formula, space group, case, theory, surface energy [J m⁻²]
Nb₃Ni₂, #139, "(110)-oriented surface, 9.0 Å slab", r2SCAN meta-GGA, 2.18
Nb₄VC₅, #12, "(110)-oriented surface, 8.8 Å slab", DFT (PBEsol), 3.40